the aqueous equilibrium [Co(H2O)6]³⁺ + C2H4O7P2⁴⁻ ⇌ [Co(C2H4O7P2)(H2O)3]⁻ + 3 H2O, ligand, in any protonation state: 1-hydroxyethane-1,1-diphosphonate; PBE0-D3(BJ)/SMD//B3LYP-D4 with no outer waters (remark: the same calculation in ωB97M-V/SMD missed its lab check; the method's mean absolute error on like measurements is 8.8 log units; a ligand is largely a radical, so the oxidation state is only formal); log10 of the association constant at 25 °C: 67.6
an isolated pair of neutral B and Tc atoms, lowest electronic state found, relative to the separate atoms; scalar-relativistic ωB97M-V (remark: not checked against measurements); two-body interaction energy at 0.4 Å separation: 869.0 eV; two-body interaction energy at 0.45 Å separation: 626.3 eV; two-body interaction energy at 0.5 Å separation: 462.8 eV; two-body interaction energy at 0.6 Å separation: 266.2 eV; two-body interaction energy at 0.7 Å separation: 156.6 eV; two-body interaction energy at 0.8 Å separation: 91.69 eV
a-SiO₂ (4.1 OH/nm²), etch step (*O)Si(OH)3 + HF(g) → *OH + SiF(OH)3(g) (HF breaking the last Si-O back bond; once the site has reacted with 2 H2O), initial d(Si-O) = 1.61, 1.61, 1.63, 1.65 Å at the reacting Si, 1.63 Å bond broken, cell area 1.45 nm²; transition-state theory on RPBE//r2SCAN+rVV10 (remark: r2SCAN+rVV10 missed its lab check on barriers; one patch of a glass that a learned potential made; one site of one small amorphous model; the surface is metastable, as it has a lower form); base-10 logarithm of the reaction rate in s⁻¹ per unoccupied site, starting from the gaseous reactant at 1 Torr and 25 °C: -26.8; base-10 logarithm of the reaction rate in s⁻¹ per unoccupied site, starting from the gaseous reactant at 1 Torr and 250 °C: -14.4; base-10 logarithm of the reaction rate in s⁻¹ per unoccupied site, starting from the gaseous reactant at 1 Torr and 600 °C: -7.8; decadic logarithm of the barrier-crossing rate constant in s⁻¹ from the adsorbed state at 25 °C: -23.5; decadic logarithm of the barrier-crossing rate constant in s⁻¹ from the adsorbed state at 250 °C: -8.4; decadic logarithm of the barrier-crossing rate constant in s⁻¹ from the adsorbed state at 600 °C: -0.4
the reaction 2 Ni(CH2CHCH2)2(g) + 6 Al(CH3)2Cl(g) → Ni2Al3(s) + 3 Al(CH3)Cl2(g) + 21/2 C2H2(g) + 13 H2(g); rev-vdW-DF2 (remark: this method missed its lab check, putting depositions too far uphill); ΔE_elec of reaction: 24.07 eV; reaction free energy ΔG(T = 200 °C, pi = 1 bar for each gas): 10.28 eV; reaction free energy ΔG(T = 300 °C, pi = 1 bar for each gas): 8.01 eV; reaction free energy ΔG(T = 400 °C, pi = 1 bar for each gas): 5.70 eV
the gas-phase reaction RhCp(chd) + H2 → RhH(chd) + CpH, chd: 1,3-cyclohexadiene; PBE0-D3(BJ) (remark: not checked against measurements; the saddle lies below the separated products; oxidative addition wasn't searched); one-step barrier height in enthalpy at 298 K with respect to the free reactants: 156.2 kJ/mol; ΔS_act at 298 K, 1 bar (one step, reactants at infinite separation): -111 J/(mol K)
aqueous conversion of [Zn(C6H5O2)(H2O)4]⁺ (octahedral, singlet, ligand bound by 1 phenolic O and 1 phenolic OH, protonated at coordinated phenolic O) to [Zn(C6H5O2)(H2O)3]⁺ (trigonal bipyramidal, singlet, ligand bound by 1 phenolic O and 1 phenolic OH, protonated at coordinated phenolic O), balanced by liquid water; ligand, in any protonation state: catecholate; PBE0-D3(BJ)/SMD//B3LYP-D4 with no outer waters (remark: not checked against measurements); ΔG° at 25 °C: 2.8 kJ/mol
TiCpNCl adsorbed on N/Ti-terminated TiN(100); RPBE//rev-vdW-DF2 (remark: the same calculation in rev-vdW-DF2 missed its lab check); formation energy w.r.t. Ti(s) + CH₄(g) + HCl(g) + NH₃(g) + H₂(g): 3.93 eV
AlMeCl2 adsorbed on bare RuAl(110), molecular adsorption, coverage 1.00 nm⁻²; rev-vdW-DF2 (remark: the same calculation in r2SCAN+rVV10 missed its lab check; counts from the monomer, though the vapour can be largely dimers; at best metastable, as a reacted form is lower in r2SCAN+rVV10); adsorption energy E_ads (negative = exothermic): -2.14 eV
Ir-Ir contact between fcc (111) faces with interfacial F at 12.1 at/nm², sequence given from the bottom, parallel close-packed rows, twinned leads; r²SCAN (remark: this method missed its lab check; an idealized interface); W_sep at the weakest cut: 1.54 J/m^2
bare Cu(111) slab, reaction RuO4 → RuO3* + O* at a full inhibitor layer of 3-hexyne (bound by hexyne → C6H9* + ½ H2; 2.7 per nm²), supercell area of 1.48 nm²; r2SCAN+rVV10 (remark: not checked against measurements; the inhibitors move aside, over an unknown barrier); transition-state energy relative to the separated reactants: -2.97 eV; Ea from the adsorbed state: 0.51 eV; ETS(inhibited) − ETS(uninhibited), each at its best site: -0.16 eV; ΔE, separated reactants → adsorbed products: -3.18 eV
aqueous equilibrium [Ce(H2O)9]⁴⁺ + H3SiO4⁻ ⇌ [Ce(H3SiO4)(H2O)7]³⁺ + 2 H2O, ligand, in any protonation state: silicate; PBE0-D3(BJ)/SMD//B3LYP-D4 with no outer waters (remark: the same calculation in ωB97M-V/SMD missed its lab check; the method's mean absolute error on like measurements is 8.8 log units); log10 of the association constant at 25 °C: 26.8
AlCl₂I on Al/Ir-terminated IrAl(110); optB88-vdW//rev-vdW-DF2 (remark: the same calculation in rev-vdW-DF2 missed its lab check on binding energies); harmonic-oscillator adsorption free energy at 10 Pa, 200 °C: -1.32 eV; harmonic-oscillator adsorption free energy at 10 Pa, 300 °C: -1.05 eV; harmonic-oscillator adsorption free energy at 10 Pa, 400 °C: -0.79 eV
t-KNbO₃(001) (space group P4mm) between VN(001) electrodes in short circuit, 17 cation planes thick, ending in KO, rock-salt VN strained to fit the film, abrupt single-domain model, polarity named as it started; PBEsol on r2SCAN+rVV10 geometries (remark: not checked against measurements; the film lost most of its polarization as it relaxed; carriers spilled into the film in r2SCAN+rVV10, so barriers and fields reflect a pinned band edge, not the interface; rough, as the potential in the film isn't linear); out-of-plane internal field E_int in the film (positive if parallel to the polarization): -0.1 MV/cm
Zn-doped wurtzite AlN with 6.25% cation substitution and compensating N vacancies on 2.08% of N sites, fully relaxed, one Al₄₅Zn₃N₄₇ SQS, uniform switching through the layered hexagonal (P6_3/mmc) structure; HSE06 on r2SCAN+rVV10 geometries; calculated E_gap (at the transition state): 1.98 eV
GaN (space group P63mc), I2 stacking fault on (0001), under 2% tensile biaxial strain in the plane; PBEsol on r2SCAN geometries; fault-induced potential step ΔV (electron potential energy), crossing towards the cation face: -0.238 eV
wz-CoO(0001) with 5.7 bridging OH nm⁻², as a model of the native oxide on cobalt, reaction [C6H5N]H* + Ru(EtCp)2 → [C6H5N]Ru(EtCp)* + EtCpH (Ru(EtCp)2 = bis(ethylcyclopentadienyl)ruthenium) at a full inhibitor layer of aniline (bound by aniline + OH* → C6H6N* + H2O; 3.6 per nm²), supercell area of 1.40 nm²; HSE06-D3(BJ)//r2SCAN+rVV10 (remark: not checked against measurements; from a constrained structure, not a true saddle); transition-state energy relative to the separated reactants: 5.36 eV; Ea from the adsorbed state: 6.22 eV